Computed values

DFT-r2SCAN predicts that Al9Ba2Sr3 in R-3m has a bulk modulus of 42 GPa.
DFT-r2SCAN gives BaGaMg2Zn in I4mm a bulk modulus of 38 GPa.
r²SCAN+rVV10 predicts that Ag2SSe2Te in Cc has a bulk modulus of 20 GPa.
r²SCAN+rVV10 gives BeBr2 (beryllium dibromide) in Ibam a bulk modulus of 12 GPa.
DFT-r2SCAN gives MnNb3Se6 in P6322 a bulk modulus of 65 GPa.
DFT-r2SCAN gives Ba2Co5Ge4 in C2/m a bulk modulus of 64 GPa.
r²SCAN+rVV10 gives C12H12Br3N2Sb in P-1 a bulk modulus of 15 GPa.
DFT-r2SCAN gives Sr2RhPdZn in Imm2 a bulk modulus of 60 GPa.